Calculated properties

compound & symmetry & system & functional & remark & surface energy [J/m²] \\
\hline
Y-Ga-Sn compound Y6GaSn2 & P-62m & (10-10) surface, 7.1-Å-thick slab & BEEF-vdW & doubtful: it includes the strain energy of another functional's geometry & 1.09 \\
Mg5La2Y & I4/mmm & (110) surface, 7.7 Å film & PET-MAD-S 1.6 (machine-learned potential) & - & 0.84 \\
Ga5N2P3 & Imm2 & (100) surface, 3.6 Å film & HSEsol & doubtful: it includes the strain energy of another functional's geometry & 0.65 \\
Ba-Ir-Cu-Zn compound Ba4IrCuZn2 & P-6m2 & (11-20) surface, 11.1-Å-thick slab & HSE06 & doubtful: it includes the strain energy of another functional's geometry & 0.47 \\